First-principles data

[ωB97M-V//ωB97X-D3(BJ)] gas-phase oxygen transfer Ru(dmbd)(CO)2 + N2O → RuO(dmbd)(CO)2 + N2, dmbd: 2,3-dimethylbutadiene (remark: spin-contaminated): ratio of the Eckart tunneling-corrected to the uncorrected rate constant for the highest TS at 100 °C = 1.3, ratio of the Eckart tunneling-corrected to the uncorrected rate constant for the highest TS at 200 °C = 1.2, ratio of the Eckart tunneling-corrected to the uncorrected rate constant for the highest TS at 300 °C = 1.1, ratio of the Eckart tunneling-corrected to the uncorrected rate constant for the highest TS at 400 °C = 1.1